Calculations on the beryllium–titanium complex (BeSi–TiSi) in 4H-SiC (P63mc) (4H polytype, charge 0, spin 1, on the hexagonal site of Si and the quasi-cubic site of Si, about Cs symmetry, nucleus: C with 3 Si at 1.86 to 1.87 Å and 1 Be at 2.05 Å, with the most spin, mean of 2 alike) with PBEsol on HSE06 geometries yield a carbon-13 contact hyperfine coupling of 17.9 MHz, a ¹³C anisotropic hyperfine parameter b (A∥ = a + 2b) of 13.6 MHz and an atomic spin population (Voronoi partitioning) of 0.323 electrons.